LaRhSb in Pnma; r2SCAN+rVV10; density: 8.68 g/cm³; energy above competing phases: -21 meV/atom; cohesive energy: 5.39 eV/atom; states at Fermi level: 0.74 per eV per atom
cubic sodium tetrachlorozincate in Fd-3m; r2SCAN+rVV10; density: 2.63 g/cm³; energy above competing phases: 15 meV/atom; cohesive energy: 3.15 eV/atom
Sr3Ca3IrPt2 in P-62m; r²SCAN; density: 6.47 g/cm³; energy above competing phases: 12 meV/atom; cohesive energy: 3.97 eV/atom; states at Fermi level: 0.34 per eV per atom
monoclinic AgPo<sub>2</sub>I in P2<sub>1</sub>/c; r2SCAN+rVV10; density: 7.73 g/cm³; energy above competing phases: 23 meV/atom; cohesive energy: 2.50 eV/atom
Ni6InSb in P-6m2; r²SCAN; density: 9.75 g/cm³; energy above competing phases: 31 meV/atom; cohesive energy: 4.20 eV/atom; states at Fermi level: 0.56 per eV per atom
orthorhombic indium(I) chloride in Cmcm; r2SCAN+rVV10; density: 4.31 g/cm³; energy above competing phases: 20 meV/atom; cohesive energy: 2.97 eV/atom [measured: InCl (P213): cohesive energy = 2.95 eV per atom; InCl (phase not stated): density = 4.19 g/cm³ (cubic)]
monoclinic thulium disilicate in C2/m; r²SCAN; density: 6.09 g/cm³; energy above competing phases: -26 meV/atom [measured: density = 5.82 g/cm³ (type C (monoclinic), powder, 293 K, pycnometer)]
1T-Nb2CS2 in P-3m1; rev-vdW-DF2; density: 5.46 g/cm³; states at Fermi level: 0.28 per eV per atom
Ca3Pb2Bi2O12 in P1; r2SCAN+rVV10; density: 7.20 g/cm³; energy above competing phases: 50 meV/atom; cohesive energy: 4.50 eV/atom
trigonal nickel platinum antimonide NiPtSb<sub>2</sub> in P-3m1; r²SCAN; density: 10.89 g/cm³; energy above competing phases: 43 meV/atom; cohesive energy: 4.21 eV/atom; states at Fermi level: 0.56 per eV per atom
Mg(IO3)2 in P21; r2SCAN+rVV10; density: 4.83 g/cm³; energy above competing phases: -109 meV/atom; cohesive energy: 3.46 eV/atom
tetragonal Sc<sub>4</sub>Pd<sub>3</sub> intermetallic in I4/mmm; r²SCAN; density: 6.28 g/cm³; energy above competing phases: 34 meV/atom; cohesive energy: 4.83 eV/atom; states at Fermi level: 0.54 per eV per atom